Calculated properties

Task: estimate the harmonic transition-state theory on RPBE//rev-vdW-DF2 result for SiH3N(CH3)2(ads) → N(CH3)2(ads) + SiH3(ads) on NbSi2(10-12) (Si termination, Nb precoverage 16.9 nm⁻²) (slab area 1.53 × 10⁻¹⁴ cm² per cell) (remark: the surface itself rearranges; counts from the reactant's rearranged layer; the layer is metastable; only an estimate, as no saddle converged; may be too fast, as any rise to the separated fragments isn't counted).
Answer: log10 of the reactive sticking probability at 300 °C 0.0

Q: What does harmonic transition-state theory on optB88-vdW//rev-vdW-DF2 give for the reaction Ir(MeCp)(cod)* → Ir(cyclo[CCH2CH2CHCHCH2CH2CH])(MeCp)* + H* on Ir(111) precovered with 5.6 CO per nm² (1.61 nm² cell, cod: 1,5-cyclooctadiene) (remark: the same calculation in rev-vdW-DF2 missed its lab check on clean surfaces' barriers; any barrier to entering the layer is left out; may be too fast, as any rise to the separated fragments isn't counted)?
A: The base-10 logarithm of the reaction probability per incident gas molecule at 300 °C, if not blocked by the layer is 0.0.

Task: estimate the harmonic transition-state theory on RPBE//rev-vdW-DF2 result for MoO2Cl2* → MoO2Cl* + Cl* on I-precovered, Si-terminated tetragonal MoSi2(112) (5.6 I/nm²) (slab area 1.24 × 10⁻¹⁴ cm² per cell) (remark: the surface itself rearranges; the layer rearranges into a higher form than its reference, and a lower one may exist; the search may have missed a lower arrangement of the layer; only an estimate, as no saddle converged; may be too fast, as any rise to the separated fragments isn't counted; further bonds break past the saddle).
Answer: base-10 logarithm of the reaction probability per incident gas molecule at 300 °C, if not blocked by the layer -20.3

Task: estimate the harmonic transition-state theory on optB88-vdW//rev-vdW-DF2 result for the reaction RhCl(PF3)2* → Rh(PF3)2* + Cl* on Rh(211) precovered with 7.3 CO per nm² (1.78 nm² cell) (remark: the same calculation in rev-vdW-DF2 missed its lab check on clean surfaces' barriers; may be too fast, as any rise to the separated fragments isn't counted).
Answer: base-10 logarithm of the reaction probability per incident gas molecule at 300 °C, if not blocked by the layer 0.0

Task: estimate the harmonic transition-state theory on optB88-vdW//rev-vdW-DF2 result for HCOOH* → HCOO* + H* on Mo(321) precovered with 3.6 N(CH3)2/nm² (slab area 1.11 × 10⁻¹⁴ cm² per cell) (remark: the same calculation in rev-vdW-DF2 missed its lab check on clean surfaces' barriers; any barrier to entering the layer is left out).
Answer: base-10 logarithm of the reaction probability per incident gas molecule at 300 °C, if not blocked by the layer 0.0

Task: estimate the harmonic transition-state theory on RPBE//rev-vdW-DF2 result for the reaction Rh(CH2CHCH2)(CO)2* → Rh(CO)2* + CH2CHCH2* on Si-terminated MnP-type RhSi(011) (axes b < a < c) precovered with 7.6 I per nm² (slab area 1.58 × 10⁻¹⁴ cm² per cell) (remark: the surface itself rearranges; the layer rearranges into a higher form than its reference, and a lower one may exist; only an estimate, as no saddle converged; may be too fast, as any rise to the separated fragments isn't counted).
Answer: base-10 logarithm of the reaction probability per incident gas molecule at 300 °C, if not blocked by the layer -47.0

Q: What does harmonic transition-state theory on rev-vdW-DF2 give for HCHO* → CH2* + O* on Ru(0001) precovered with 2.9 PF3/nm² (slab area 1.02 × 10⁻¹⁴ cm² per cell) (remark: this method missed its lab check on clean surfaces' barriers; any barrier to entering the layer is left out)?
A: The base-10 logarithm of the reaction probability per incident gas molecule at 300 °C, if not blocked by the layer is -0.1.

Q: What does harmonic transition-state theory on optB88-vdW//rev-vdW-DF2 give for the reaction Al(CH3)2Cl* → Al(CH3)Cl* + CH3* on Al/Ni-terminated NiAl(110) precovered with 2.4 dmap per nm² (1.64 nm² cell, dmap: 1-dimethylamino-2-propoxide) (remark: the same calculation in rev-vdW-DF2 missed its lab check on clean surfaces' barriers; the layer has a lower arrangement that the search missed; the barrier may be too high, as the path starts above the reactants' lowest state; the layer rearranges into a higher form than its reference, and a lower one may exist; any barrier to entering the layer is left out; may be too fast, as any rise to the separated fragments isn't counted)?
A: The base-10 logarithm of the reaction probability per incident gas molecule at 300 °C, if not blocked by the layer is -3.2.

Task: estimate the harmonic transition-state theory on optB88-vdW//rev-vdW-DF2 result for the reaction Al(CH3)3* → Al(CH3)2* + CH3* on Al-terminated RuAl(100) precovered with 2.5 (EtCp) per nm² (slab area 1.61 × 10⁻¹⁴ cm² per cell) (remark: the same calculation in rev-vdW-DF2 missed its lab check on clean surfaces' barriers; the barrier may be far too high, as the path may not begin at the reactant's lowest pose; the saddle has no imaginary mode on a rigid slab; the layer rearranges into a higher form than its reference, and a lower one may exist; the search may have missed a lower arrangement of the layer; any barrier to entering the layer is left out).
Answer: base-10 logarithm of the reaction probability per incident gas molecule at 300 °C, if not blocked by the layer -8.6

Task: estimate the harmonic transition-state theory on RPBE//rev-vdW-DF2 result for dissociation of adsorbed SiCl4 into SiCl3* and Cl* on Si-terminated NiSi2(111) bearing 5.2 CH2CHCH2 per nm² (slab area 1.15 × 10⁻¹⁴ cm² per cell) (remark: the layer has a lower arrangement that the search missed; the surface itself rearranges; the search may have missed a lower arrangement of the layer; the barrier may be too low, as DFT didn't follow the whole path; may be too fast, as any rise to the separated fragments isn't counted).
Answer: base-10 logarithm of the reaction probability per incident gas molecule at 300 °C, if not blocked by the layer -32.9

Task: estimate the harmonic transition-state theory on r²SCAN+rVV10//rev-vdW-DF2 result for Cl transfer to the surface (SiCl2* → SiCl* + Cl*) on the Si-terminated Mo3Si(110) slab with a preadsorbed C layer of 8.9 atoms nm⁻² (slab area 1.35 × 10⁻¹⁴ cm² per cell) (remark: the same calculation in rev-vdW-DF2 missed its lab check on clean surfaces' barriers; the saddle has no imaginary mode on a rigid slab; the surface itself rearranges; may include a further rebuilding of the surface; any barrier to entering the layer is left out).
Answer: base-10 logarithm of the reaction probability per incident gas molecule at 300 °C, if not blocked by the layer 0.0

Task: estimate the harmonic transition-state theory on RPBE//rev-vdW-DF2 result for the reaction Ni(CH2CHCH2)(Cp)* → Ni(Cp)* + CH2CHCH2* on Ni-terminated δ-Ni2Si(100) (axes b < a < c) precovered with 3.8 Cl per nm² (slab area 1.05 × 10⁻¹⁴ cm² per cell) (remark: the barrier may be too high, as the path starts above the reactants' lowest state; the layer rearranges into a higher form than its reference, and a lower one may exist; may be too fast, as any rise to the separated fragments isn't counted).
Answer: base-10 logarithm of the reaction probability per incident gas molecule at 300 °C, if not blocked by the layer -10.8

Task: estimate the harmonic transition-state theory on rev-vdW-DF2 result for the reaction Si2Cl6* → 2 SiCl3* on Co/Si-terminated CoSi(100) precovered with 20.5 Co per nm² (slab area 1.17 × 10⁻¹⁴ cm² per cell) (remark: this method missed its lab check on clean surfaces' barriers; the path may rise further; only an estimate, as no saddle converged; may be too fast, as any rise to the separated fragments isn't counted; further bonds break past the saddle).
Answer: log10 of the reactive sticking probability at 300 °C 0.0

Task: estimate the harmonic transition-state theory on RPBE//rev-vdW-DF2 result for the reaction Ni(acac)2* → Ni(acac)* + acac* on Ni/Si-terminated NiSi(111) precovered with 3.9 I per nm² (1.54 nm² cell, acac: acetylacetonate) (remark: no saddle, and the path may rise further; may be too fast, as any rise to the separated fragments isn't counted; DFT didn't follow the whole path).
Answer: base-10 logarithm of the reaction probability per incident gas molecule at 300 °C, if not blocked by the layer -24.7

Q: What does harmonic transition-state theory on r²SCAN+rVV10//rev-vdW-DF2 give for the elementary step C2H2(ads) → CHC(ads) + H(ads) on CsCl-structured RuSi(110) terminated by both Ru and Si, at SiCl precoverage of 9.3 nm⁻² (slab area 0.97 × 10⁻¹⁴ cm² per cell) (remark: the same calculation in rev-vdW-DF2 missed its lab check on clean surfaces' barriers; the layer has a lower arrangement that the search missed; the surface itself rearranges; the layer rearranges into a lower form than its reference)?
A: The base-10 logarithm of the reaction probability per incident gas molecule at 300 °C, if not blocked by the layer is -6.1.

Q: What does harmonic transition-state theory on RPBE//rev-vdW-DF2 give for dissociation of adsorbed SiH2I2 into SiHI2* and H* on Si-terminated TaSi2(10-12) bearing 7.9 CH3O per nm² (slab area 1.53 × 10⁻¹⁴ cm² per cell) (remark: the layer has a lower arrangement that the search missed; the surface itself rearranges; counts from the reactant's rearranged layer; the top may be too high, as its layer is in a higher form than the reactant's; the search may have missed a lower arrangement of the layer; may include a further rebuilding of the surface)?
A: The base-10 logarithm of the reaction probability per incident gas molecule at 300 °C, if not blocked by the layer is -30.0.

Q: What does harmonic transition-state theory on optB88-vdW//rev-vdW-DF2 give for the reaction WO2* → WO* + O* on Si-terminated tetragonal WSi2(112) precovered with 16.9 Si per nm² (1.24 nm² cell) (remark: the same calculation in rev-vdW-DF2 missed its lab check on clean surfaces' barriers; the layer has a lower arrangement that the search missed; the surface itself rearranges)?
A: The log10 of the reactive sticking probability at 300 °C is 0.0.